a single B adatom on Pd(111) was studied in r2SCAN+rVV10 (remark: not checked against measurements; the slab's magnetism may be an artefact), where its E_ads (vs. isolated atom, negative = bound) equals -6.598 eV.
An ordered monolayer of the carboxylic acid C12H24O2 (R-COOH → RCOO* + ½ H2, R = undecyl) on bare Ir(111) was studied in BEEF-vdW on rev-vdW-DF2 geometries (remark: this kind of calculation missed its lab check), where its coverage Γ of lowest E per molecule (tested at 3.93, 4.49 and 5.24) equals 5.24 molecules/nm².
Within finite-field PBEsol, those unreacted O-H bonds that were held in place (2 per cell) around the step O-H* + SiMe3(NEt2) → O-SiMe2(NEt2)* + CH4 on amorphous SiO2 with 4.1 OH per nm² (1.5 nm² cell) (remark: not checked against measurements; one small patch, and a learned potential made the glass; the product may have lower forms; each bond is taken as a local mode) is found to have a total stretching-mode intensity IIR after the reaction step (surface-normal field) of 11 km/mol.
Within RPBE + harmonic transition-state theory on rescaled r2SCAN geometries and vibrations, Ar hopping between interstitial positions in tantalum monocarbide (TaC) in Fm-3m (at rest Ar takes a site of C and pushes that atom out, under 1 bar of Ar, as if the solution stayed dilute and no compound formed) (remark: not checked against measurements; the small cell strains the interstitial, raising its energy; the small cell strains the saddle, raising its energy; a lower path may have been missed) is found to have a log10 P (permeability in atoms/m/s, T = 100 °C) of -224.5, a log10 P (permeability in atoms/m/s, T = 400 °C) of -117.7 and a log10 P (permeability in atoms/m/s, T = 800 °C) of -68.1.
Within r2SCAN ΔSCF, a pair made of Si-site Sc and H in an interstitial position (Sc(Si)–H(i)) in 4H-carborundum (4H polytype, charge -2, on the Si site with 4 C at 1.88 to 1.89 Å, atom: Sc with 1 H at 1.84 Å and 4 C at 2.12 to 2.16 Å, part of the defect) (remark: such values missed their lab check, which had only other elements) is found to have a Sc 2p core-level shift with respect to Sc_Si in the -1 charge state of -0.62 eV, an initial-state Sc 2p binding-energy shift with respect to the Sc_Si defect with charge -1 of -0.63 eV and a final-state screening term in ΔEB(Sc 2p) relative to Sc_Si(q = -1) of 0.01 eV.
Within LAK on r2SCAN geometries, a Ga atom (bonded to 5 O; to 4 O without the defect; 3.93 Å from the defect) at an O vacancy holding two H (charge 0; as two H on metals; the missing O was bonded to 3 In and 1 Ga; nearest metals In at 2.1 Å, Ga at 2.2 Å, In at 2.4 Å, In at 2.4 Å and Ga at 3.7 Å) in a-InGaZnO (In:Ga:Zn = 3:2:1) (remark: such values missed their lab check; a learned potential made the glass) is found to have a ⁷¹Ga quadrupole coupling constant (C_Q) of -8.0 MHz.
Cl on O's site next to Sc on Zr's site in monoclinic ZrO2 in P21/c (charge +1, spin 1/2, on the O site with 3 Zr at a mean 2.09 Å, about C1 symmetry, nucleus: Sc with 6 O at 2.01 to 2.30 Å and 1 Cl at 2.41 Å, part of the defect, 2.3 Å from the atom with the most spin) was studied in r2SCAN on HSE06 geometries (remark: transition-metal guests' couplings missed their lab check; this charge is never the stable one), where its ⁴⁵Sc isotropic hfc constant equals -8.56 MHz and its ⁴⁵Sc dipolar hyperfine coupling constant T (A∥ = a_iso + 2T) equals 0.52 MHz.
Within RPBE on rescaled r2SCAN geometries, chlorine trapped by the nickel vacancy in trinickel silicide (Ni3Si) in Pm-3m (Cl next to 4 Ni and 4 Si) (remark: not checked against measurements; the small cell strains the interstitial, raising its energy) is found to have a binding energy Eb between the vacancy and the Cl interstitial (zero-point vibrations omitted, positive if binding is favourable) of 3.69 eV and an Eb(Cl–vacancy) for interstitial Cl (positive = bound, incl. r²SCAN ZPE) of 3.69 eV.
Within LAK ΔSCF on r2SCAN geometries, the nearest metal to an H on metal at an O vacancy holding one H (charge +1) in amorphous In-Ga-Zn oxide (In:Ga:Zn = 5:1:3) (remark: not checked against measurements; a learned potential made the glass; some sites aren't minima in HSE06; some sites include a lasting rearrangement of the glass) is found to have a 1σ spread of the In 3d core-level binding-energy shift over 7 sites where that atom is In of 0.28 eV.
A surface Zn atom (bonded to 2 O and 2 F, and to O of the adsorbate; 2.6 Å below the adsorbate-free surface's top heavy atom) beside reacted hexafluoroacetylacetone (enol) (split into C5HF6O2 (on Zn) and H (on O)) on fluorinated wurtzite ZnO(10-10), with 11.9 F per nm² (coverage 0.75 per nm²) was studied in HSE06 ΔSCF on r2SCAN+rVV10 geometries (remark: its lab check passed, but had no case like this; the surface is metastable, as it has a lower form; its calibration, in a metal, may not carry over; other products may be lower), where its Zn 2p3/2 binding energy (referenced to the vacuum level of the adsorbate-free surface, calibrated to one measured line) equals 1028.93 eV.
Within DFT (r2SCAN), Al-site Cd (Cd(Al)) in niobium trialuminide (NbAl3) in I4/mmm (the lowest of the inequivalent sites, rich limits set by the pure elements or spontaneous vacancies, ignoring other compounds) (remark: not checked against measurements) is found to have a dissolution energy of Cd from bulk Cd (Nb-rich) of 0.64 eV and a dissolution energy of Cd from bulk Cd (Al-rich) of 1.28 eV.
the gas-phase protolysis Pt(CH3)2(cod) + PH3 → Pt(CH3)(PH2)(cod) + CH4 (cod: 1,5-cyclooctadiene) was studied in r2SCAN-D4//ωB97X-D3(BJ) (remark: the same calculation in ωB97M-V missed its lab check on activation energies), where its H(TS) − ΣH(isolated starting reactants) at 298 K for step 2 of 2 on the singlet path equals 93.1 kJ/mol.
A surface Ti atom (bonded to 5 O, and to O of the adsorbate; 1.6 Å below the adsorbate-free surface's top heavy atom) beside intact adsorbed H2O2 on TiO2(001) (anatase, hydroxylated, terminal OH at 4.7 nm⁻²) (coverage 0.78 per nm²) was studied in r2SCAN on r2SCAN+rVV10 geometries (remark: the real surface's full reconstruction is left out), where its atoms-in-molecules (AIM) charge on Ti in the ground state equals 2.32 e and its Ti Bader charge (core-hole state, incl. hole charge) equals 2.12 e.
Within r2SCAN-D4/SMD//B3LYP-D4 with no outer waters, the aqueous conversion of C4H5O5⁻ (singlet, protonated at alcohol O and carboxyl O) to C4H5O5⁻ (singlet, closed by a hydrogen bond from an acidic OH to another of its oxygens, protonated at alcohol O and carboxyl O) (ligand, in any protonation state: L-malate) (remark: not checked against measurements) is found to have a ΔG° at 25 °C of -19.8 kJ/mol.
Within r2SCAN on PBEsol geometries, randomly distributed substitutional Mg on Mo sites in molybdenum (Mo) in Im-3m (6.0 per 100 lattice sites) is found to have a rough proportion of the projected density of states (PDOS) at the Fermi energy due to molybdenum of 100 % and a rough proportion of the projected density of states (PDOS) at the Fermi energy due to magnesium of 0.0 %.
Within HSE06 on r2SCAN geometries, an O atom (bonded to 2 In and 1 Ga; 2.32 Å from the defect) at interstitial H (charge +1; as a hydroxyl; nearest metals In at 2.4 Å, In at 2.4 Å, In at 3.0 Å, Ga at 3.1 Å and Ga at 3.1 Å) in amorphous oxide of In and Ga in the atomic ratio 2:1 (remark: such values missed their lab check; a learned potential made the glass) is found to have a ¹⁷O quadrupolar coupling constant C_Q of 5.37 MHz.
An In atom (bonded to 2 O at 2.09 to 2.25 Å and 2 P at 2.52 to 2.60 Å; 0.0 Å from the defect's centre; 0.6 Å into the InP from the interface) at an In dangling bond (backed by two P and one O) (charge +1; 0.6 Å into the InP from the interface) in a stack of Al2O3 on indium-terminated (001) InP was studied in hybrid DFT (HSE06) (remark: one small model of the interface; the defect has rebonded away from its first site), where its ground-state intrinsic atomic orbital (IAO) charge on the indium atom equals 0.81 e.
interstitial H in amorphous In-Al-Zn oxide (In:Al:Zn = 3:1:2) (charge 0, as a hydroxyl whose O is bonded to Zn at 2.02 Å, In at 2.31 Å, In at 2.43 Å, with the next O 1.8 Å from H) was studied in DFT (r2SCAN) (remark: a learned potential made the glass), where its d_O-H equals 0.974 Å and its Bader charge on H equals 0.57 e.
the gas-phase reaction PtF6 + CH3SH → Pt(CH3S)F5 + HF was studied in ωB97M-V on a saddle from the learned potential OrbMol-v2 (remark: not checked against measurements; DFT didn't confirm this saddle; strong spin-orbit coupling is left out), where its ZPE-uncorrected energy of TS 1 of 2 relative to separated reactants, triplet path equals -201.9 kJ/mol.
polar o-Hf0.5Zr0.5O2 with 6.25% of the cations replaced by K and 4.69% of the O sites left vacant as compensation (stress-free, one quasi-random Hf15Zr15K2O61 cell, single domain, axis 1 the long one and 3 along the polarization as counted from fluorite) was studied in DFT (LDA) (remark: not checked against measurements; a more distorted form of the stress-free polar phase is lower), where its piezoelectric tensor component e33 equals -1.39 C/m², its piezoelectric tensor component e31 equals -0.94 C/m², its piezoelectric tensor component e32 equals -1.64 C/m², its piezoelectric tensor component e15 equals -0.12 C/m² and its piezoelectric tensor component e24 equals 0.49 C/m².
the first transition state in the aqueous cleavage of the Si-O bond of Si(OH)2-O in the ring Si(OH)2O(SiH2O)3 (a cluster model of SiO2) by HF with H3PO4 (3 further explicit waters, etchant at 1 mol/L, its parts already together, associative path; at this point: Si-F forms and H transfer) was studied in ωB97M-V/SMD//B3LYP-D4, where its WBI(Si–O_leaving) equals 0.69, its q_IAO(central Si) equals 1.91 e, its leaving-oxygen IAO charge equals -1.01 e and its Wiberg bond order (WBO) of the forming silicon–fluorine bond equals 0.21.
Within RPBE//rev-vdW-DF2, the TaI5* → TaI4* + I* step on Si-terminated TaSi2(10-12) at a CH3 precoverage of 6.5 nm⁻² (1.53 nm² cell) (remark: the surface itself rearranges; any barrier to entering the layer is left out) is found to have an ETS − E(gas-phase reactant) of 0.59 eV.
an individual Cr atom on the (100) surface of Cu was studied in r2SCAN+rVV10 (remark: this method missed its lab check on metal adatoms), where its E_ads (vs. isolated atom, negative = bound) equals -2.451 eV.
Within r2SCAN+rVV10, a bilayer of GaSe-type Ga2SSe (S-Ga-Ga-Se from the bottom) on SnS2 with its upper layer shifted 5/12 of the cell's long diagonal from AbC CbbC stacking (sites lettered from the bottom, anions in capitals, strained to a common lattice, AbC AccA is at 1/3) (remark: not checked against measurements) is found to have an energy relative to AbC AccA stacking of 8.51 meV per unit cell, a vertical separation between the closest atomic planes of neighboring layers of 3.190 Å and an electrostatic potential step Δφ across the slab (vacuum above minus below) of 247.8 mV.